Computed values

Q: What does HSE give for ordered AlP0.5Sb0.5 in P-4m2 (-1% biaxial strain in the (110) plane)?
A: The calculated E_gap is 1.18 eV.

Task: estimate the HSE result for ordered Mg0.25Zn0.75S0.25Se0.75 in Cm.
Answer: calculated E_gap 2.70 eV

Task: estimate the HSE result for Na2LuScSeS3 in Pm.
Answer: calculated E_gap 2.71 eV

Q: What does WC give for AlB2-type TaB2 in P6/mmm (-3% uniaxial strain along [11-20])?
A: The calculated E_gap is 0.00 eV.
Experiment gives unstrained TaB2 (P6/mmm) a band gap of 0 eV (metallic, no gap).

Q: What does r2SCAN+D3(BJ)-ATM give for ScBiSe2Cl2 in Cm?
A: The calculated E_gap is 2.26 eV.

Task: estimate the HISS result for Na2O in P42/mnm.
Answer: calculated E_gap 3.26 eV

Q: What does HSE give for NaLiRaSnSe4 in I-4 (+3.6% uniaxial strain along [001])?
A: The calculated E_gap is 2.92 eV.

Q: What does LDA (VWN) give for CaY2SnO6 in R3?
A: The calculated E_gap is 3.50 eV.